First-principles data

## monoclinic tin bromide (SnBr4) (space group C2/c), under 8 GPa pressure
mBEEF results
hole eff. mass (directional harmonic avg.): 0.659 m_0

## Na2CdGeS4 (space group Pmn21)
r2SCAN meta-GGA results
remark: doubtful
hole eff. mass (directional harmonic avg.): 1.587 m_0

## monoclinic Pb2Sn6Se7S (space group Cm), (010)-plane biaxial strain: +2%
rev-vdW-DF2 results
hole eff. mass (directional harmonic avg.): 0.218 m_0
strain energy per atom: 3.189 meV per atom
average in-plane normal stress (+ tensile, − compressive): 0.919 GPa

## monoclinic C10F8 (space group P21/c), +0.8% [010] uniaxial strain
HISS results
remark: doubtful
hole eff. mass (directional harmonic avg.): 7.244 m_0

## C10H10Cl2HgN6O2 (space group P-1), at 6 GPa
DFT-LDA results
hole eff. mass (directional harmonic avg.): 1.310 m_0

## triclinic C12H14Cl4N4O2Pt (space group P-1), under 6 GPa pressure
HSE06+D3(BJ) results
remark: doubtful
hole eff. mass (directional harmonic avg.): 4.325 m_0

## rhombohedral BiOF (space group R-3m)
r2SCAN+D4 results
remark: doubtful
hole eff. mass (directional harmonic avg.): 1.671 m_0

## NOClF4 (space group I4cm), at 1 GPa
PBEsol+D3 results
hole eff. mass (directional harmonic avg.): 5.570 m_0

## C18H8Se4 (space group P21/c), on the lattice of C18H8S4
rVV10 results
hole eff. mass (directional harmonic avg.): 0.946 m_0

## monoclinic Te2SeSO8 (space group Cm), -0.8% [100] uniaxial strain
DFT (PBEsol) results
remark: doubtful
hole eff. mass (directional harmonic avg.): 2.659 m_0

## PbI2, sheet, -0.5% biaxial strain in its plane
DFT (PBEsol) results
hole eff. mass (directional harmonic avg.): 1.100 m_0
strain energy per atom: 0.189 meV per atom
mean in-plane stress (σxx + σyy)/2 (negative in compression): -0.095 N/m

## orthorhombic CdZn4SeTe4 (space group Imm2)
r2SCAN+rVV10 results
hole eff. mass (directional harmonic avg.): 0.252 m_0

## BaCu2TiS4 (space group I222)
SCAN results
hole eff. mass (directional harmonic avg.): 0.567 m_0

## tetragonal Al4SnSiTe2 (space group I-4)
mBJ results
remark: doubtful
hole eff. mass (directional harmonic avg.): 0.289 m_0

## triclinic C7H10NO5P (space group P-1)
rVV10 results
remark: doubtful
hole eff. mass (directional harmonic avg.): 2.843 m_0

## monoclinic NaLiLuSbS4 (space group P2/m)
r2SCAN meta-GGA results
hole eff. mass (directional harmonic avg.): 0.366 m_0